{"compound": "KVSe2", "space_group": "R-3m", "method": "r2SCAN", "formation energy [eV per atom]": -1.17}
{"compound": "Cs3SbS2F4", "space_group": "Pc", "method": "r2SCAN+rVV10", "formation energy [eV per atom]": -2.19}
{"compound": "GdMg5Rh4", "space_group": "P4/m", "method": "r2SCAN", "formation energy [eV per atom]": -0.50}
{"compound": "lead iodide", "space_group": "P-3m1", "observed": "formation enthalpy -175.5 kJ/mol (trigonal, 298 K)", "method": "PBE", "formation energy [eV per atom]": -0.67}
{"compound": "Lu2Y3P4", "space_group": "C2/m", "method": "r2SCAN", "formation energy [eV per atom]": -1.61}
{"compound": "CaPt4B", "space_group": "P6/mmm", "method": "r2SCAN", "formation energy [eV per atom]": -0.72}
{"compound": "Na3ScBr6", "space_group": "P2_1/c", "method": "r2SCAN+rVV10", "formation energy [eV per atom]": -1.85}
{"compound": "Lu2HgTe4", "space_group": "P-3m1", "method": "r2SCAN+rVV10", "formation energy [eV per atom]": -1.07}